DFT results

compound, space group, case, theory, remark, result
Fe8Pt7Sb, "Fmmm, no. 69", short dopant–dopant distance, DFT (r2SCAN), -, DOS within ~0.4 eV of EF 0.541 states/eV per atom; spin polarization around the Fermi energy -47.28 %; cell spin magnetic moment 54.19 μB; largest atomic spin magnetic moment 3.234 μB; defect–defect interaction energy (negative if attractive) 0.425 eV
UPd2Al3, P6/mmm, "neutral Pd-on-U antisite, 36-atom cell, from the pure elements", hybrid DFT (HSE06), not the ground state; doubtful: it includes the strain energy of another functional's geometry, E_form 2.0 eV
CNNb2, "Imm2, no. 44", "(1 0 0) face, film 4.5 angstroms in thickness", MACE-MPA-0 (machine-learned potential), -, specific surface energy 2.3 J m⁻²
BiMnO5V, "P1, no. 1", "Cr_{Mn}, 1/4 substitution", DFT (r2SCAN), doubtful: the cell isn't fully relaxed, cell spin magnetic moment 1 μB; largest atomic spin magnetic moment 4.240 μB